First-principles data

With r2SCAN meta-GGA, we obtain for the (100) surface of monoclinic TiZr2Sr4O8Se2 (space group Pc) a γ_surf of 0.21 J m-2.
Calculations on the (100) surface of tetragonal GaMn3 (space group I4/mmm) with r2SCAN meta-GGA yield a γ_surf of 1.61 J m-2.
Calculations on the (102) surface of orthorhombic Hf2GeSi3 (space group Amm2) with r2SCAN meta-GGA yield a γ_surf of 1.28 J m-2.
Calculations on the (101) surface of tetragonal InAg32Li7F40 (space group P-4) with r2SCAN meta-GGA yield a γ_surf of 0.51 J m-2.
Calculations on the (010) surface of monoclinic Zr5ZnCe2N10 (space group Cm) with r2SCAN meta-GGA yield a γ_surf of 2.00 J m-2.
With r2SCAN meta-GGA, we obtain for the (312) surface of InAl4N5 (space group I-4) a γ_surf of 2.27 J m-2.
Calculations on the (011) surface of monoclinic Sn3In8Zn4MoSb15Te (space group Pm) with r²SCAN+rVV10 yield a γ_surf of 0.60 J m-2.
Calculations on the (11-20) surface of trigonal HfZnN2 (space group P3m1) with r²SCAN+rVV10 yield a γ_surf of 2.00 J m-2.
Calculations on the (001) surface of tetragonal AlZnLiSb2 (space group P-4m2) with r2SCAN meta-GGA yield a γ_surf of 0.61 J m-2.
Calculations on the (101) surface of tetragonal InZn3LiS5 (space group I-4) with r²SCAN+rVV10 (remark: may be polar) yield a γ_surf of 0.78 J m-2.
Calculations on the (110) surface of tetragonal Ba3BN3 (space group P4/mmm) with r2SCAN meta-GGA yield a γ_surf of 0.37 J m-2.
Calculations on the (210) surface of AgMoO3 (space group Pm-3m) with r2SCAN meta-GGA yield a γ_surf of 1.00 J m-2.
With r²SCAN+U, we obtain for the (100) surface of Cu3Ge2Nb2O12 (space group Pn-3) (remark: may be polar) a γ_surf of 1.39 J m-2.
With r2SCAN meta-GGA, we obtain for the (001) surface of Li2Ca4SiTe3 (space group Pmmn) a γ_surf of 0.55 J m-2.
Calculations on the (100) surface of orthorhombic Tm3B5O12 (space group Pmna) with r2SCAN meta-GGA yield a γ_surf of 1.46 J m-2.
Calculations on the (100) surface of monoclinic Al3Pt6Ge2Si (space group P2_1) with r2SCAN meta-GGA yield a γ_surf of 0.71 J m-2.